DFT results

r2SCAN gives Zr7O8N4 (P-1) a B/G ratio of 2.05, a longitudinal elastic wave velocity (vl) of 7.25 km s⁻¹, a transverse acoustic velocity of 3.94 km s⁻¹, an average elastic wave velocity vm of 4.39 km s⁻¹, a Debye temperature of 567 K and a minimum lattice contribution to the thermal conductivity of 1.6 W/mK.